DFT results

Compound, Symmetry, Functional, Total magnetic moment per atom [Bohr magnetons per atom]
MnPt2Zn, I4/mmm, PBE, 0.0